isolated Te⁰–Pb⁰ atom pair, lowest of the calculated electronic states / scalar-relativistic r2SCAN / energy of the highest occupied orbital at an internuclear distance of 1.5 Å -4.41 eV / energy of the highest occupied orbital at an internuclear distance of 1.6 Å -4.66 eV / energy of the highest occupied orbital at an internuclear distance of 1.8 Å -5.13 eV / energy of the highest occupied orbital at an internuclear distance of 2 Å -5.57 eV / energy of the highest occupied orbital at an internuclear distance of 2.2 Å -5.91 eV / energy of the highest occupied orbital at an internuclear distance of 2.4 Å -6.12 eV
gaseous VCl3(NHMe)⁻, triplet, anion of: trichloro(methylamido)vanadium / PBE0-D3(BJ)//ωB97X-D3(BJ) (remark: the singlet is spin-contaminated, so the true gap is probably about twice this) / triplet-to-singlet electronic energy change 0.52 eV
zinc-blende CdTe (space group F-43m), Zn on Cd's site, neutral / HSE06 (partly with r2SCAN force constants) + T-matrix (remark: not checked against measurements; a lower structure may have been missed; this charge state may not be the stable one) / ν$_{res}$ for phonon scattering 1.7 THz
wurtzite Ga0.75Sc0.25N with Lu on 4.17% of the cation sites, stress-free, one quasi-random Ga34Sc12Lu2N48 cell, lowest unconstrained path found for polarization reversal in 48 formula units / HSE06 on r2SCAN+rVV10 geometries / calculated bandgap (at the transition state) 3.27 eV
H$_3$PO$_4$-assisted hydrolysis of the Si–N bond in the silicon nitride cluster model Si(NH$_2$)F$_2$-NHSiH$_3$ in aqueous solution, plus 3 explicit H2O, etchant conc. 1 M, proceeding associatively / PBE0-D3(BJ)/SMD//B3LYP-D4 (remark: this method missed its lab check; probably overstates the barrier, as another protonated group would leave first; ωB97M-V's Si-N barriers are far below those from measured etch rates) / effective activation Gibbs energy at 25 °C (maximum rise above the lowest preceding minimum, reactants included) 60.3 kJ/mol / log10(k$_{Eyring}$/s⁻¹) per bond at 25 °C with 1 mol/L etchant 2.2
clean (001) surface of C54-TiSi$_2$, MoCl5 adsorbed on a full inhibitor layer of acetylacetone (enol) (bound by Hacac → C5H7O2* + H*; 2.6 per nm²), less one molecule per cell,, 1.57 nm² periodic slab model / transition-state theory on optB88-vdW//r2SCAN+rVV10 (remark: not checked against measurements; the slab has a lower form; with estimated vibrations) / activation energy of non-dissociative desorption at 400 °C (Arrhenius) 5.36 eV / log10 of the rate coefficient for molecular desorption in s⁻¹ at 250 °C -32.3 / log10 of the rate coefficient for molecular desorption in s⁻¹ at 400 °C -20.7 / log10 of the rate coefficient for molecular desorption in s⁻¹ at 550 °C -13.5
clean (100) surface of TiN, O atom (bonded to C and Hf, and to Ti of the surface; one of 4 alike) of intact adsorbed Hf(OMe)4, θ = 0.86 nm⁻² / RPBE ΔSCF on r2SCAN+rVV10 geometries (remark: its lab check passed, but had no case like this; the hole is probably overscreened in this small cell) / BE(O 1s) relative to the Fermi edge with single-line experimental calibration 532.37 eV
amorphous SiO$_2$ slab bearing 4.1 OH per square nanometer of surface, band of the Si-O stretch of O bonded to Hf and Si (the lower in wavenumber of 2 such; one mode per cell) at the reacting site after the step O-H* + O-Hf(NEtMe)3* → (O)2Hf(NEtMe)2* + HNEtMe (earlier: Hf(NEtMe)4 binds at O-H and loses NEtMe as HNEtMe), slab model with a cell area of 1.5 nm² / r2SCAN+rVV10 (remark: one small patch, and a learned potential made the glass; the product may have lower forms) / avg. bond length (stretching bonds) 1.610 Å / longitudinal interatomic force constant (Cartesian IFC) of the bond 26.2 eV/Å² / relative weight of the specified vibration in the band 67 %
melt-quenched amorphous InGaZnO$_4$ (quench rate 270 K/ps), O atom (bonded to 2 Ga and 1 Zn; to 1 In, 2 Ga and 1 Zn without the defect; 2.09 Å from the defect) at interstitial H (charge +1; as a hydroxyl; nearest metals Zn at 2.4 Å, Zn at 2.5 Å, Ga at 2.6 Å, In at 2.8 Å and Zn at 2.8 Å) / LAK on r2SCAN geometries (remark: such values missed their lab check; a learned potential made the glass; includes a lasting rearrangement of the glass) / C_Q (e²qQ/h) of ¹⁷O 3.42 MHz
C$_2$H$_5$ adsorbed on the Ni(111) surface / rev-vdW-DF2 / shortest C-Ni distance (adsorbate C, surface Ni) 2.08 Å / longest C–H bond in the adsorbed species 1.14 Å / intra-adsorbate C–C bond length 1.54 Å
intermediate in the gas-phase exchange of ligands between WCl$_5$ and AlI$_3$ to give WCl$_4$I and AlClI$_2$, doublet, with both the old and the new bonds / ωB97X-D3(BJ) / aluminum–chlorine distance for the bond that the reaction forms 2.24 Å / Al–Cl Mayer BO (bond made in the reaction) 0.75
the reaction N2H4* → NH2NH* + H* on Ir(111) precovered with 7.8 NH per nm², 1.03 nm² cell / RPBE//rev-vdW-DF2 (remark: not checked against measurements; the layer rearranges into a higher form than its reference, and a lower one may exist) / ΔE$_{rxn}$ (species adsorbed separately) 0.29 eV
Si substituting for Ni at the Σ3 (111)[1-10] symmetric tilt grain boundary in CsCl-type NiAl, 7.04 solute atoms per nm² / PBEsol + Landauer transport (remark: the same calculation in r2SCAN missed its lab check on pure metals' clean boundaries; may not be converged) / RA_doped − RA_clean 0.912 fΩ m² / Sharvin-corrected specific resistance 1.59 fΩ m² / mean electron reflectivity 63.3 % / specific Landauer conductance (per unit area) 0.3978 ×10¹⁵ S/m²
tetragonal rutile SnO$_2$, Mo dopant on a Sn site, +2 charge state, 1 × 10²⁰ defects per cm³, at 300 K within the relaxation time approximation, excluding scattering by free carriers / r2SCAN + T-matrix and Boltzmann transport (remark: this method missed its lab check on dopants that give free carriers; the defect's scattering is probably a little low; the change in the bonds probably reaches beyond the atoms calculated) / ν at 50% cumulative κ$_L$ 2.7 THz / MFP at the 50% point of the phonon thermal conductivity accumulation function 67 nm
rutile TiO$_2$ with 1 Ti replaced by Al and 1 O by F in a supercell of 8 formula units, IrO$_2$-clamped (110) epitaxial film, most stable arrangement identified, space group Cm / HSE06 on r2SCAN+rVV10 geometries (remark: not checked against measurements) / calculated bandgap 3.77 eV
an adlayer of NiCp on Ni/Si-terminated NiSi(111), 1.54 nm² cell / rev-vdW-DF2 (remark: a forced packing, past saturation) / work function Φ at 5.2 nm⁻² 4.71 eV / Δq$_{Bader}$ per adsorbate (mean, negative for electron gain) at 5.2 nm⁻² -0.19 e
monoclinic HfO$_2$, W dopant on a Hf site, charge 0, spin 1, about C1 symmetry, nucleus: O with 1 W at 2.02 Å and 2 Hf at 2.06 to 2.15 Å, 2.02 Å from the atom with the most spin / PBEsol on HSE06 geometries / isotropic hyperfine parameter a for ¹⁷O 0.51 MHz / uniaxial hyperfine constant b of the oxygen-17 nucleus (A∥ = a + 2b) -2.18 MHz / ¹⁷O quadrupole coupling constant -2.10 MHz / atomic spin population (Voronoi partitioning) 0.062 electrons
bare Mo(110), surface Mo atom (bonded to 10 Mo, and to Mo of the adsorbate; 0.1 Å below the adsorbate-free surface's top heavy atom; one of 2 alike) beside the adsorbed product of the step MoCl3* → MoCl2* + Cl* (earlier: MoCl5 dissociates at its bond to Cl, then the fragment gives Cl to the face), coverage 0.89 per nm² / r2SCAN+rVV10 (remark: the product may have lower forms) / shortest Mo-Mo bond distance 2.61 Å / largest bonded Mo–Mo distance 3.25 Å / length of the Mo–Mo bond to the adsorbate 2.32 Å
amorphous In-Ga-Zn oxide (In:Ga:Zn = 3:1:2), O atom (bonded to 1 In, 1 Ga and 2 Zn at 1.86 to 2.42 Å), defect-free, quenched sample 5 / LAK on r2SCAN geometries (remark: such values missed their lab check; a learned potential made the glass) / C_Q (e²qQ/h) of ¹⁷O 3.48 MHz
wurtzite AlN doped with 16.7% Gd on the cation sites, (0001) film, in-plane biaxial strain -2%, a single quasi-random Al$_{40}$Gd$_8$N$_{48}$ configuration / r²SCAN (remark: not checked against measurements) / stiffened longitudinal acoustic velocity along c 8.70 km s⁻¹
hexagonal Ru (space group P6$_3$/mmc, hexagonal), H atoms dispersed at random in the lattice interstices, N$_{defects}$/N$_{sites}$ = 12.0/100, static ions, directional average / PBEsol + Kubo-Greenwood (remark: not checked against measurements) / ρ$_{res}$ 3.3 μΩ·cm / residual resistivity per unit defect concentration 0.28 μΩ cm per % of sites
gas-phase dissociation SiF4(thf) → SiF4 + THF, thf: tetrahydrofuran / B2GP-PLYP-D3(BJ)//ωB97X-D3(BJ) (remark: not checked against measurements) / bond dissociation energy (BDE) at 0 K 0.23 eV
orthorhombic RuTaSi (space group Ima2, orthorhombic), r2SCAN-relaxed structure, c < a < b / r2SCAN + spin-orbit coupling + Boltzmann transport with a constant mean free path (remark: the same calculation in r2SCAN missed its lab check; so anisotropic that a polycrystal's value can lie far from the mean) / 295 K ordinary Hall coeff. (low field, B along a, − for electrons, + for holes) -7.65 ×10⁻¹⁰ m³/C / ordinary R$_H$ (B ∥ b, B → 0, 295 K) -5.20 ×10⁻¹⁰ m³/C / initial slope dρ_H/dB of the ordinary Hall resistivity at 295 K for B ∥ c (negative if electron-like) -3.26 ×10⁻¹⁰ m³/C / 295 K ordinary Hall coeff. (low field, avg. over directions, − for electrons, + for holes) -5.37 ×10⁻¹⁰ m³/C
H/Si$_{0.5}$Ge$_{0.5}$(100)-(2×1) (1 H per dimer atom) + HCl (1.6 nm⁻²), recoil ejection of SiH2 from the surface, kick along the outward normal to the group SiH2 as a whole, which has 1 Si-Si and 1 Si-Ge bonds to the surface and whose Si lies 1.87 Å below the highest atom, 1.22 nm² cell at 0 K, one trajectory after a recoil of 5.673 eV / r2SCAN molecular dynamics / out-of-plane translational kinetic energy of the SiH$_2$ group at time 8.95 fs 4.80 eV / out-of-plane translational kinetic energy of the SiH$_2$ group at time 19.46 fs 3.04 eV / out-of-plane translational kinetic energy of the SiH$_2$ group at time 33.43 fs 1.39 eV / out-of-plane translational kinetic energy of the SiH$_2$ group at time 52.35 fs 0.58 eV / out-of-plane translational kinetic energy of the SiH$_2$ group at time 85.35 fs 0.26 eV / out-of-plane translational kinetic energy of the SiH$_2$ group at time 131.55 fs 0.14 eV